Calculated properties

At the r²SCAN+rVV10 level, initially bare Cu(100), after adsorbing 7.9 I per nm² (1.01 nm² cell) (remark: a rebuilt layer, which a real surface needn't reach; from a provisional projection) shows an initial mean ICOHP of intact Cu–Cu backbonds, surface Cu later bonded to 1 added I of -0.88 eV and a bond-averaged ICOHP for intact back bonds from surface Cu with 1 added I to neighboring Cu, after modification of -0.84 eV.